Relaxed structures from a DFT study of interstitial N at the coincidence interface of tetragonal MoSi2(110) with O-terminated α-quartz SiO2(0001)

They can include metastable forms and reference structures, such as a clean host or a free molecule. Learned potentials proposed many of the starting structures, and made any amorphous part.

A periodic cell (Mo47NO84Si129), relaxed in r2SCAN with the first 48 atoms held:
261
Lattice="13.5521 0 0 6.7438 11.755 0 -0.2335 0.089 22.9267" pbc="T T T"
Si 16.516 5.208 0.252
Si 14.206 8.975 0.281
Si 16.353 10.419 0.336
Si 7.395 2.476 0.444
Si 11.933 5.32 0.374
Si 7.378 5.059 0.493
Si 9.69 6.48 0.521
Si 7.354 10.395 0.459
Si 11.919 10.469 0.474
Mo 9.691 11.632 0.635
Si 2.939 2.711 0.666
Mo 9.672 3.852 0.741
Mo 14.16 3.919 0.703
Mo 7.372 7.801 0.739
Mo 16.52 7.82 0.676
Mo 18.681 11.581 0.721
Si 5.207 1.284 0.845
Mo 5.17 3.839 0.82
Si 14.221 6.475 0.783
Mo 11.906 7.844 0.814
Mo 14.148 11.671 0.774
Si 9.551 1.259 0.918
Si 5.196 6.381 0.853
Si 9.777 9.135 0.862
Si 18.684 9.075 0.961
Si 13.561 1.619 1.105
Si 11.735 5.017 20.385
Si 16.52 6.663 20.63
Si 7.005 3.799 20.745
Si 12.997 10.16 20.708
Si 10.858 0.272 20.845
Si 2.146 1.629 20.866
O 11.549 3.495 20.899
Si 7.978 8.313 20.953
O 2.802 5.294 21.49
O 13.618 8.91 21.526
O 2.365 0.235 21.636
O 16.378 7.924 21.607
O 7.434 2.557 21.688
O 6.739 5.064 21.739
O 11.591 6.006 21.662
O 17.234 10.795 21.851
O 12.468 11.173 21.883
O 11.331 1.356 22
O 8.478 7.139 22.009
O 7.2 9.367 21.969
O 1.94 2.75 22.056
Si 11.523 3.014 22.494
Si 4.025 0.566 2.938
Mo 1.797 1.887 2.884
Si 8.573 3.209 2.906
Si 13.046 3.311 2.924
Si 6.301 4.487 2.925
Si 10.804 4.507 2.854
Si 15.307 4.534 2.893
Mo 8.553 5.833 2.94
Si 10.817 7.136 2.94
Si 15.351 7.151 2.919
Si 8.511 8.415 2.936
Si 13.057 8.457 2.913
Si 8.547 11.039 2.888
Si 13.066 11.023 2.9
Si 17.545 11.037 2.883
Si 8.53 0.555 3.004
Mo 6.287 1.896 3.008
Mo 10.831 1.875 2.986
Si 4.045 3.233 2.961
Mo 4.034 5.835 3.01
Mo 13.069 5.846 2.961
Si 6.309 7.12 2.978
Si 17.531 8.424 3.017
Mo 6.293 9.73 3.017
Mo 10.782 9.747 3.022
Mo 15.322 9.731 3.006
Si 13.066 0.475 3.065
Si 0.664 1.266 5.206
Si 5.182 1.254 5.179
Si 9.711 1.267 5.197
Si 2.886 2.554 5.183
Si 7.431 2.561 5.215
Si 11.934 2.567 5.21
Mo 5.16 3.869 5.22
Mo 9.686 3.868 5.205
Mo 14.195 3.854 5.191
Si 7.438 5.172 5.189
Si 11.935 5.175 5.205
Si 16.443 5.176 5.223
Si 5.141 6.469 5.211
Si 9.654 6.46 5.18
Si 14.171 6.472 5.181
Mo 7.413 7.777 5.244
Mo 11.926 7.778 5.226
Mo 16.442 7.777 5.249
Si 5.158 9.088 5.229
Si 9.671 9.091 5.213
Si 14.194 9.098 5.191
Si 7.402 10.371 5.243
Si 11.92 10.39 5.22
Si 16.424 10.382 5.204
Mo 9.641 11.716 5.204
Mo 14.174 11.701 5.23
Mo 18.697 11.692 5.242
Si 4.036 0.596 7.417
Si 8.557 0.621 7.449
Mo 1.758 1.919 7.449
Mo 6.299 1.907 7.445
Si 4.039 3.226 7.446
Si 10.804 7.115 7.447
Si 15.312 7.145 7.447
Si 13.035 0.633 7.461
Mo 10.8 1.939 7.454
Si 8.569 3.223 7.497
Si 13.052 3.213 7.524
Si 6.282 4.509 7.468
Si 10.807 4.494 7.526
Si 15.311 4.505 7.525
Mo 4.007 5.83 7.471
Mo 8.543 5.803 7.494
Mo 13.069 5.813 7.484
Si 6.28 7.12 7.503
Si 8.535 8.411 7.516
Si 13.051 8.442 7.478
Si 17.591 8.464 7.526
Mo 6.269 9.714 7.515
Mo 10.777 9.729 7.476
Mo 15.3 9.759 7.483
Si 8.506 11.054 7.458
Si 13.041 11.059 7.494
Si 17.56 11.062 7.494
Si 5.107 1.291 9.624
Si 2.923 2.475 9.643
Mo 5.135 3.866 9.595
Mo 9.593 11.718 9.583
Mo 18.637 11.74 9.639
Si 9.738 1.31 9.705
Si 14.125 1.257 9.683
Si 7.358 2.573 9.723
Si 7.426 5.089 9.729
Si 9.712 6.426 9.703
Si 5.14 6.452 9.721
Si 14.186 6.453 9.704
Mo 7.429 7.702 9.747
Mo 11.964 7.774 9.679
Mo 16.438 7.854 9.697
Si 9.804 8.914 9.734
Si 7.196 10.468 9.687
Si 16.376 10.503 9.746
Mo 14.117 11.757 9.688
Mo 14.279 3.802 9.798
Mo 9.72 3.87 9.781
Si 12.028 5.086 9.754
Si 2.948 5.236 9.773
Si 14.181 9.171 9.772
Si 11.853 10.432 9.761
Mo 18.597 9.107 10.206
N 8.597 9.88 10.64
Mo 11.933 2.505 10.782
Si 6.746 0.525 11.925
O 10.053 3.646 11.945
Si 15.604 3.926 11.884
Si 7.589 6.615 11.915
Si 16.646 8.739 11.943
Si 8.919 11.197 11.869
Si 12.304 7.595 11.997
O 3.477 3.195 12.371
O 5.408 1.29 12.491
O 12.507 1.887 12.55
O 18.244 8.764 12.554
O 8.728 5.814 12.75
O 7.535 11.599 12.657
O 13.588 6.996 12.792
O 6.298 6.624 12.941
O 9.884 10.463 12.922
O 15.757 9.621 12.966
O 15.308 4.944 13.122
Si 9.445 4.408 13.23
O 11.305 8.135 13.152
O 7.594 0.16 13.261
Si 4.526 2.377 13.328
Si 13.432 0.929 13.475
Si 5.549 7.878 13.65
Si 14.36 6.041 13.848
Si 10.564 9.381 13.872
O 5.6 3.376 14.01
Si 15.279 10.8 13.971
O 8.275 3.58 14.051
O 0.952 1.81 14.342
O 10.632 4.825 14.263
O 6.709 8.819 14.281
O 3.619 1.592 14.407
O 12.472 0.116 14.503
O 16.58 11.53 14.542
O 11.715 10.234 14.597
O 13.245 5.276 14.713
O 15.347 6.985 14.717
O 4.468 7.326 14.702
O 9.401 8.731 14.772
Si 6.922 3.5 14.958
O 14.364 10.122 15.111
Si 2.268 1.766 15.291
Si 11.772 5.111 15.368
Si 7.907 8.686 15.381
Si 17.904 11.758 15.435
Si 16.701 7.057 15.609
Si 12.865 10.204 15.72
O 6.718 4.839 15.84
O 6.966 2.215 15.955
O 2.348 3.175 16.059
O 7.726 7.263 16.077
O 11.424 6.487 16.159
O 2.24 0.514 16.31
O 10.921 1.371 16.254
O 3.344 5.638 16.343
O 11.887 3.855 16.376
O 7.787 9.894 16.426
O 18.08 10.488 16.427
O 16.56 8.297 16.634
O 12.623 8.882 16.579
O 12.701 11.56 16.559
Si 7.281 5.945 16.871
Si 6.568 1.179 17.138
Si 2.679 4.367 17.093
Si 11.319 2.601 17.216
Si 11.971 7.566 17.236
Si 8.45 11.09 17.277
Si 17.335 9.47 17.45
O 8.618 5.356 17.554
O 14.83 4.822 17.751
O 7.941 0.792 17.918
O 6.115 6.363 17.914
O 9.993 3.106 17.999
O 13.199 6.929 18.046
O 5.411 1.782 18.094
O 10.717 8.067 18.138
O 12.473 2.075 18.222
O 3.748 3.85 18.176
O 9.685 10.529 18.171
O 7.246 11.659 18.172
O 16.238 10.333 18.283
O 4.918 8.755 18.365
Si 9.356 4.444 18.655
Si 14.177 5.888 18.78
Si 5.56 7.409 19.03
Si 15.338 11.504 18.967
Si 13.243 0.947 19.084
Si 4.543 2.759 19.056
Si 10.347 9.344 19.069
O 10.577 5.312 19.289
O 15.377 6.696 19.477
O 8.232 4.053 19.735
O 13.236 5.085 19.805
O 11.716 9.812 19.778
O 14.131 10.845 19.796
O 9.575 0.616 19.941
O 3.44 1.951 19.93
O 4.428 6.678 19.9
O 6.863 7.806 19.917
O 18.898 11.814 19.909
O 0.764 1.681 20.032
O 5.609 3.521 19.99
O 9.248 8.907 20.18

A periodic cell (Mo47NO84Si129), relaxed in r2SCAN with the first 48 atoms held:
261
Lattice="13.5521 0 0 6.7438 11.755 0 -0.2335 0.089 22.9267" pbc="T T T"
Si 16.516 5.208 0.252
Si 14.206 8.975 0.281
Si 16.353 10.419 0.336
Si 7.395 2.476 0.444
Si 11.933 5.32 0.374
Si 7.378 5.059 0.493
Si 9.69 6.48 0.521
Si 7.354 10.395 0.459
Si 11.919 10.469 0.474
Mo 9.691 11.632 0.635
Si 2.939 2.711 0.666
Mo 9.672 3.852 0.741
Mo 14.16 3.919 0.703
Mo 7.372 7.801 0.739
Mo 16.52 7.82 0.676
Mo 18.681 11.581 0.721
Si 5.207 1.284 0.845
Mo 5.17 3.839 0.82
Si 14.221 6.475 0.783
Mo 11.906 7.844 0.814
Mo 14.148 11.671 0.774
Si 9.551 1.259 0.918
Si 5.196 6.381 0.853
Si 9.777 9.135 0.862
Si 18.684 9.075 0.961
Si 13.561 1.619 1.105
Si 11.735 5.017 20.385
Si 16.52 6.663 20.63
Si 7.005 3.799 20.745
Si 12.997 10.16 20.708
Si 10.858 0.272 20.845
Si 2.146 1.629 20.866
O 11.549 3.495 20.899
Si 7.978 8.313 20.953
O 2.802 5.294 21.49
O 13.618 8.91 21.526
O 2.365 0.235 21.636
O 16.378 7.924 21.607
O 7.434 2.557 21.688
O 6.739 5.064 21.739
O 11.591 6.006 21.662
O 17.234 10.795 21.851
O 12.468 11.173 21.883
O 11.331 1.356 22
O 8.478 7.139 22.009
O 7.2 9.367 21.969
O 1.94 2.75 22.056
Si 11.523 3.014 22.494
Si 4.033 0.568 2.94
Mo 1.803 1.891 2.882
Si 8.583 3.213 2.914
Si 13.054 3.313 2.929
Si 6.311 4.489 2.929
Si 10.812 4.508 2.858
Si 15.315 4.535 2.895
Mo 8.562 5.833 2.947
Si 10.825 7.133 2.943
Si 15.359 7.151 2.922
Si 8.519 8.415 2.938
Si 13.065 8.457 2.913
Si 8.555 11.04 2.891
Si 13.075 11.025 2.9
Si 17.555 11.039 2.885
Si 8.539 0.559 3.004
Mo 6.295 1.899 3.006
Mo 10.841 1.879 2.984
Si 4.053 3.236 2.964
Mo 4.043 5.836 3.011
Mo 13.078 5.846 2.965
Si 6.318 7.12 2.978
Si 17.542 8.424 3.019
Mo 6.303 9.729 3.015
Mo 10.792 9.747 3.018
Mo 15.334 9.734 2.999
Si 13.079 0.475 3.066
Si 0.678 1.266 5.21
Si 5.195 1.257 5.18
Si 9.726 1.268 5.2
Si 2.9 2.558 5.185
Si 7.446 2.563 5.219
Si 11.946 2.568 5.215
Mo 5.177 3.873 5.225
Mo 9.699 3.87 5.213
Mo 14.208 3.857 5.197
Si 2.907 5.181 5.226
Si 7.455 5.177 5.208
Si 11.947 5.178 5.229
Si 5.159 6.473 5.213
Si 9.675 6.46 5.196
Si 14.184 6.473 5.188
Mo 7.434 7.772 5.245
Mo 11.945 7.777 5.221
Mo 16.458 7.779 5.245
Si 5.176 9.09 5.239
Si 9.689 9.093 5.207
Si 14.213 9.103 5.183
Si 7.419 10.374 5.245
Si 11.94 10.394 5.215
Si 16.444 10.385 5.198
Mo 9.655 11.723 5.196
Mo 14.191 11.706 5.221
Mo 18.712 11.698 5.236
Si 4.043 0.595 7.411
Si 8.581 0.618 7.442
Mo 6.308 1.909 7.448
Si 4.058 3.229 7.448
Si 15.333 7.147 7.449
Si 13.086 8.46 7.441
Mo 10.801 9.761 7.438
Si 13.066 0.615 7.467
Mo 1.781 1.914 7.452
Mo 10.822 1.927 7.457
Si 8.592 3.224 7.508
Si 13.076 3.208 7.524
Si 6.309 4.517 7.483
Si 15.331 4.516 7.525
Mo 4.039 5.84 7.465
Mo 8.591 5.805 7.53
Mo 13.082 5.804 7.509
Si 6.311 7.137 7.515
Si 10.826 7.122 7.48
Si 8.563 8.424 7.493
Si 17.626 8.47 7.541
Mo 6.291 9.719 7.493
Mo 15.333 9.763 7.465
Si 8.525 11.038 7.479
Si 13.066 11.071 7.491
Si 17.591 11.057 7.491
Si 10.825 4.491 7.59
Si 5.132 1.274 9.623
Si 2.943 2.475 9.646
Mo 5.148 3.87 9.603
Mo 11.99 7.894 9.594
Mo 9.595 11.691 9.635
Si 0.614 1.281 9.678
Si 9.772 1.27 9.697
Si 7.362 2.56 9.713
Si 2.963 5.255 9.742
Si 5.142 6.475 9.73
Si 14.186 6.513 9.716
Mo 16.456 7.852 9.698
Si 9.756 9.113 9.715
Si 14.209 9.19 9.736
Si 16.428 10.473 9.733
Mo 18.713 11.682 9.65
Mo 14.155 11.769 9.682
Mo 9.71 3.756 9.832
Mo 14.338 3.843 9.789
Si 12.071 4.879 9.847
Si 7.456 5.08 9.752
Si 9.722 6.582 9.801
Mo 7.481 7.723 9.762
Si 7.386 10.331 9.768
Si 11.877 10.418 9.753
Mo 5.15 9.138 10.245
Mo 11.946 2.364 10.811
N 11.178 6.16 10.819
Si 6.754 0.536 11.913
Si 15.58 3.919 11.887
Si 7.566 6.692 11.948
Si 12.079 7.354 11.911
Si 16.631 8.725 11.929
Si 8.951 11.357 11.905
O 9.92 3.634 11.952
O 3.485 3.227 12.338
O 5.405 1.3 12.479
O 18.237 8.832 12.529
O 12.487 1.935 12.619
O 13.375 6.773 12.729
O 7.611 11.767 12.744
O 8.635 5.815 12.799
O 9.637 10.196 12.79
O 6.232 6.659 12.925
O 15.74 9.623 12.933
O 11.065 7.916 13.057
Si 9.353 4.407 13.247
O 15.254 4.884 13.154
O 7.583 0.171 13.26
Si 4.482 2.361 13.31
Si 13.393 0.982 13.562
Si 5.484 7.903 13.641
Si 14.243 5.964 13.828
Si 10.437 9.216 13.776
Si 15.227 10.77 13.957
O 5.512 3.339 14.073
O 8.195 3.558 14.061
O 3.496 1.535 14.297
O 10.562 4.788 14.271
O 6.633 8.807 14.337
O 11.626 10.109 14.418
O 12.404 0.09 14.489
O 14.386 1.855 14.515
O 4.331 7.346 14.611
O 16.51 11.471 14.6
O 15.216 6.964 14.669
O 13.192 5.188 14.76
O 9.341 8.656 14.811
Si 6.86 3.474 14.983
O 14.256 10.058 15.025
Si 2.24 1.752 15.317
Si 11.702 5.058 15.381
Si 7.847 8.66 15.418
Si 16.587 7.054 15.545
Si 17.858 11.708 15.452
Si 12.742 10.161 15.595
O 6.668 4.818 15.859
O 6.933 2.191 15.972
O 2.431 3.151 16.071
O 7.647 7.254 16.143
O 11.374 6.438 16.174
O 2.265 0.49 16.323
O 10.882 1.305 16.296
O 3.291 5.652 16.297
O 11.805 3.804 16.388
O 7.759 9.895 16.433
O 18.071 10.428 16.42
O 12.593 11.55 16.401
O 12.489 8.877 16.509
O 16.475 8.288 16.585
Si 7.263 5.898 16.899
Si 6.509 1.103 17.095
Si 2.705 4.367 17.089
Si 11.283 2.545 17.242
Si 11.951 7.535 17.216
Si 8.459 11.067 17.285
Si 17.303 9.41 17.424
O 8.627 5.298 17.521
O 14.855 4.787 17.771
O 7.882 0.667 17.855
O 6.126 6.268 17.988
O 13.248 6.933 17.957
O 5.379 1.708 18.089
O 9.971 3.045 18.052
O 12.469 2.042 18.222
O 3.804 3.87 18.156
O 10.74 8.009 18.189
O 9.699 10.478 18.15
O 7.277 11.647 18.202
O 4.89 8.663 18.308
O 16.237 10.279 18.289
Si 9.357 4.418 18.656
Si 14.189 5.893 18.753
Si 15.338 11.462 18.948
Si 4.551 2.739 19.037
Si 5.563 7.369 19.04
Si 13.25 0.931 19.096
Si 10.358 9.314 19.075
O 10.578 5.291 19.279
O 15.387 6.699 19.463
O 8.232 4.072 19.746
O 13.223 5.123 19.781
O 11.722 9.815 19.772
O 14.146 10.833 19.817
O 9.585 0.592 19.903
O 3.424 1.963 19.913
O 4.44 6.663 19.937
O 6.861 7.826 19.908
O 18.907 11.798 19.925
O 0.756 1.685 20.045
O 5.627 3.484 19.972
O 9.256 8.903 20.191

A periodic cell (Mo47NO84Si129), relaxed in r2SCAN with the first 48 atoms held:
261
Lattice="13.5521 0 0 6.7438 11.755 0 -0.2335 0.089 22.9267" pbc="T T T"
Si 16.516 5.208 0.252
Si 14.206 8.975 0.281
Si 16.353 10.419 0.336
Si 7.395 2.476 0.444
Si 11.933 5.32 0.374
Si 7.378 5.059 0.493
Si 9.69 6.48 0.521
Si 7.354 10.395 0.459
Si 11.919 10.469 0.474
Mo 9.691 11.632 0.635
Si 2.939 2.711 0.666
Mo 9.672 3.852 0.741
Mo 14.16 3.919 0.703
Mo 7.372 7.801 0.739
Mo 16.52 7.82 0.676
Mo 18.681 11.581 0.721
Si 5.207 1.284 0.845
Mo 5.17 3.839 0.82
Si 14.221 6.475 0.783
Mo 11.906 7.844 0.814
Mo 14.148 11.671 0.774
Si 9.551 1.259 0.918
Si 5.196 6.381 0.853
Si 9.777 9.135 0.862
Si 18.684 9.075 0.961
Si 13.561 1.619 1.105
Si 11.735 5.017 20.385
Si 16.52 6.663 20.63
Si 7.005 3.799 20.745
Si 12.997 10.16 20.708
Si 10.858 0.272 20.845
Si 2.146 1.629 20.866
O 11.549 3.495 20.899
Si 7.978 8.313 20.953
O 2.802 5.294 21.49
O 13.618 8.91 21.526
O 2.365 0.235 21.636
O 16.378 7.924 21.607
O 7.434 2.557 21.688
O 6.739 5.064 21.739
O 11.591 6.006 21.662
O 17.234 10.795 21.851
O 12.468 11.173 21.883
O 11.331 1.356 22
O 8.478 7.139 22.009
O 7.2 9.367 21.969
O 1.94 2.75 22.056
Si 11.523 3.014 22.494
Si 4.036 0.56 2.949
Mo 1.805 1.882 2.883
Si 8.579 3.201 2.913
Si 13.052 3.304 2.927
Si 6.308 4.478 2.929
Si 10.81 4.499 2.857
Si 15.317 4.525 2.897
Mo 8.56 5.825 2.935
Si 10.824 7.128 2.941
Si 15.359 7.144 2.921
Si 8.521 8.41 2.94
Si 13.065 8.451 2.917
Si 8.558 11.034 2.896
Si 13.075 11.017 2.907
Si 17.555 11.031 2.889
Si 8.538 0.55 3.008
Mo 6.296 1.886 3.012
Mo 10.841 1.868 2.981
Si 4.053 3.226 2.967
Mo 4.042 5.827 3.007
Mo 13.076 5.838 2.957
Si 6.317 7.114 2.976
Si 17.542 8.418 3.02
Mo 6.303 9.725 3.013
Mo 10.792 9.741 3.022
Mo 15.331 9.727 3.001
Si 13.082 0.47 3.067
Si 0.681 1.249 5.22
Si 5.194 1.237 5.202
Si 9.724 1.251 5.207
Si 2.904 2.54 5.196
Si 7.443 2.543 5.232
Si 11.95 2.552 5.214
Mo 14.212 3.837 5.186
Mo 5.174 3.853 5.223
Mo 9.699 3.852 5.2
Si 2.908 5.162 5.225
Si 7.45 5.159 5.194
Si 11.948 5.161 5.214
Si 9.673 6.446 5.18
Si 5.158 6.457 5.208
Si 14.188 6.459 5.182
Mo 7.428 7.76 5.23
Mo 11.945 7.76 5.212
Mo 16.459 7.763 5.237
Si 5.176 9.078 5.24
Si 9.691 9.081 5.226
Si 14.207 9.083 5.2
Si 11.939 10.377 5.233
Si 16.445 10.37 5.202
Mo 9.658 11.707 5.207
Mo 14.188 11.686 5.236
Mo 18.712 11.687 5.234
Si 7.42 10.361 5.25
Si 15.331 7.124 7.443
Mo 10.79 9.717 7.443
Si 4.05 0.549 7.459
Si 8.578 0.603 7.465
Si 13.069 0.595 7.475
Mo 1.786 1.891 7.461
Mo 6.306 1.897 7.461
Mo 10.821 1.917 7.454
Si 4.065 3.195 7.47
Si 8.587 3.206 7.518
Si 13.074 3.185 7.532
Si 6.301 4.493 7.485
Si 10.828 4.476 7.538
Si 15.332 4.484 7.512
Mo 4.032 5.814 7.46
Mo 8.566 5.785 7.478
Mo 13.096 5.781 7.465
Si 6.301 7.112 7.49
Si 10.822 7.106 7.454
Si 8.56 8.401 7.489
Si 13.049 8.422 7.491
Si 17.626 8.45 7.544
Mo 6.288 9.704 7.488
Mo 15.342 9.722 7.456
Si 8.537 11.015 7.501
Si 13.065 11.035 7.543
Si 17.593 11.04 7.5
Mo 5.157 3.849 9.626
Mo 11.982 7.734 9.646
Si 0.608 1.249 9.687
Si 5.179 1.189 9.691
Si 9.784 1.271 9.724
Si 2.95 2.434 9.673
Si 7.381 2.529 9.744
Si 7.476 5.094 9.718
Si 2.956 5.227 9.718
Si 5.133 6.454 9.729
Si 9.741 6.456 9.68
Si 14.179 6.461 9.725
Mo 7.446 7.716 9.719
Mo 16.458 7.829 9.697
Si 9.77 9.051 9.731
Si 14.187 9.162 9.679
Si 16.413 10.463 9.743
Mo 9.6 11.648 9.677
Mo 14.187 11.739 9.65
Mo 18.711 11.678 9.651
Mo 9.738 3.848 9.815
Mo 14.308 3.807 9.786
Si 12.055 5.093 9.769
Si 7.387 10.323 9.771
Mo 5.156 9.109 10.208
Si 11.911 10.283 10.22
Mo 11.974 2.494 10.79
O 9.978 3.706 11.927
Si 15.527 4.044 11.918
Si 7.587 6.749 11.933
Si 16.619 8.749 11.929
N 12.389 10.199 11.994
Si 8.888 11.403 11.95
Si 13.127 11.778 12.033
Si 12.37 8.409 12.069
O 3.394 3.314 12.435
O 5.243 1.202 12.482
O 18.243 8.828 12.479
O 12.432 2.06 12.608
O 0.764 0.155 12.655
O 8.672 5.859 12.733
O 13.608 7.561 12.841
O 15.175 5.259 12.945
O 6.283 6.721 12.943
O 15.811 9.657 12.982
O 9.456 10.339 13.005
O 11.108 8.142 13.107
O 7.572 0.152 13.162
Si 9.345 4.442 13.221
Si 4.411 2.327 13.312
Si 13.301 1.058 13.546
Si 5.477 7.943 13.636
Si 14.22 6.352 13.731
Si 10.341 9.321 13.889
O 8.147 3.601 13.978
Si 15.16 10.785 13.957
O 5.483 3.273 14.073
O 3.387 1.542 14.296
O 10.483 4.805 14.317
O 12.271 0.116 14.373
O 13.063 5.48 14.447
O 6.567 8.889 14.358
O 14.28 1.861 14.577
O 4.326 7.36 14.59
O 16.374 11.494 14.732
O 15.227 7.037 14.802
O 9.245 8.539 14.779
O 11.366 10.223 14.754
Si 6.847 3.475 14.947
O 14.109 10.047 14.932
Si 2.167 1.807 15.336
Si 11.715 5.166 15.29
Si 7.786 8.687 15.426
Si 17.797 11.775 15.439
Si 16.627 7.107 15.595
Si 12.682 10.195 15.685
O 6.664 4.826 15.83
O 6.979 2.217 15.969
O 2.395 3.247 16.008
O 10.924 1.431 16.207
O 11.379 6.485 16.179
O 7.503 7.315 16.187
O 11.97 3.892 16.277
O 2.233 0.605 16.41
O 3.34 5.712 16.361
O 7.8 9.964 16.393
O 18.095 10.548 16.462
O 12.669 11.576 16.506
O 16.555 8.364 16.608
O 12.562 8.896 16.608
Si 7.208 5.911 16.896
Si 6.562 1.163 17.126
Si 11.371 2.661 17.148
Si 2.699 4.411 17.081
Si 11.942 7.56 17.246
Si 8.457 11.115 17.3
O 8.588 5.365 17.539
Si 17.357 9.491 17.453
O 14.841 4.826 17.75
O 7.933 0.753 17.903
O 10.052 3.174 17.945
O 6.071 6.242 18.001
O 13.195 6.928 18.032
O 5.419 1.773 18.101
O 12.51 2.094 18.163
O 3.763 3.858 18.157
O 10.7 8.039 18.18
O 9.693 10.521 18.171
O 7.25 11.636 18.221
O 4.942 8.72 18.326
O 16.272 10.329 18.329
Si 9.352 4.463 18.636
Si 14.175 5.892 18.77
Si 4.545 2.761 19.047
Si 5.563 7.384 19.037
Si 15.343 11.498 18.975
Si 13.243 0.971 19.07
Si 10.345 9.34 19.079
O 10.557 5.327 19.31
O 15.375 6.696 19.479
O 8.23 4.034 19.716
O 13.231 5.087 19.795
O 11.716 9.814 19.782
O 14.136 10.841 19.806
O 12.139 0.093 19.891
O 3.433 1.96 19.923
O 4.432 6.695 19.936
O 6.873 7.806 19.907
O 9.562 0.624 19.957
O 0.757 1.696 20.039
O 5.603 3.516 20.001
O 9.249 8.926 20.203
